We ran HSE06 on the complex formed by Al-site Be and H in an interstitial position in aluminum nitride (charge -1, spin 1/2, about Cs symmetry, nucleus: Al with 4 N at 1.87 to 1.90 Å, 4.0 Å from the atom with the most spin) (remark: this charge is never the stable one; the isotropic part lacks core polarization) and found that its a_iso(²⁷Al) is 23.7 MHz and its axial part b of the aluminum-27 hyperfine interaction (A∥ = A_iso + 2b) is 2.34 MHz.